| Crystal | Symmetry | Method | Remark | Result |
|---|---|---|---|---|
| K3CoF6 | Fm-3m | PBE+U | - | magnetic moment 0.00 Bohr magnetons per atom |
| CuGe4P3 | P222_1 | r2SCAN | - | volume per atom 20.1 Å^3/atom |
| I6BrCl | P1 | the Wannier-Mott model (on r2SCAN's masses and permittivity) | by the Wannier-Mott model | theoretical exciton binding energy Eb accounted for in the optical band gap 0.16 eV |
| Na3Ni2(SO4)2F3 | Fmm2 | r2SCAN | - | crystal density 3.34 g cm⁻³; energy relative to the most stable decomposition products 12 meV per atom; E_coh per atom 4.38 eV atom⁻¹ |